transition-state theory on optB88-vdW//r2SCAN+rVV10 (no better than guessing on published processes) gives the initial uptake of isopropoxodimethylaluminium after the inhibitor acetic acid (100 Pa; a full layer wherever it stays) on bare ruthenium(0001) versus amorphous Al2O3, OH coverage 7.2 nm⁻² (p_precursor = 10 Pa) (remark: r2SCAN+rVV10 missed its lab check on sticking probabilities; first steps on ideal surfaces, not a film's selectivity; one patch of a glass that a learned potential made; the slab has a lower form; this approach missed its lab check on selectivity; uptake on Al2O3 may be too low; uptake on Ru(0001) may be too low) a log10[uptake rate on Ru(0001) / uptake rate on Al2O3] at 250 °C of 5.4 and a log10[uptake rate on Ru(0001) / uptake rate on Al2O3] at 350 °C of 4.3.